Computed values

Task: estimate the DFT-r2SCAN result for Ti6NbPt5 (P2/m).
Answer: density of states at the Fermi level with spin-orbit coupling 0.68 per eV per atom and cohesive energy E_c including the spin-orbit interaction 5.82 eV atom⁻¹

Q: What does DFT-r2SCAN give for Au6MgCa (Pmm2)?
A: The density of states at the Fermi level with spin-orbit coupling is 0.30 per eV per atom.

Task: estimate the DFT-r2SCAN result for Be3Pt2Pd (P-3m1).
Answer: density of states at the Fermi level with spin-orbit coupling 0.40 per eV per atom

Task: estimate the DFT-r2SCAN result for PdIrHfSc (F-43m).
Answer: density of states at the Fermi level with spin-orbit coupling 0.54 per eV per atom

Q: What does DFT-r2SCAN give for PdW3B3 (Cmcm)?
A: The density of states at the Fermi level with spin-orbit coupling is 0.29 per eV per atom.

Task: estimate the DFT-r2SCAN result for Nb3Ta2Ti (C2/m).
Answer: density of states at the Fermi level with spin-orbit coupling 1.49 per eV per atom and cohesive energy E_c including the spin-orbit interaction 6.44 eV atom⁻¹

Task: estimate the DFT-r2SCAN result for Ga4Ti3Hf2 (P2_1/c).
Answer: density of states at the Fermi level with spin-orbit coupling 0.56 per eV per atom

Task: estimate the DFT-r2SCAN result for Bi2TiZr3 (Immm).
Answer: density of states at the Fermi level with spin-orbit coupling 0.40 per eV per atom

Task: estimate the DFT-r2SCAN result for VIr3In2 (P4/mmm).
Answer: density of states at the Fermi level with spin-orbit coupling 0.57 per eV per atom

Q: What does DFT-r2SCAN give for Nb2AuAgSe4 (P-3m1)?
A: The density of states at the Fermi level with spin-orbit coupling is 0.13 per eV per atom.

Task: estimate the r2SCAN+rVV10 result for Sn3Ag3Se8 (R-3m).
Answer: density of states at the Fermi level with spin-orbit coupling 0.48 per eV per atom

Q: What does DFT-r2SCAN give for Fe2TaB4 (Immm)?
A: The density of states at the Fermi level with spin-orbit coupling is 0.31 per eV per atom and the cohesive energy E_c including the spin-orbit interaction is 6.37 eV atom⁻¹.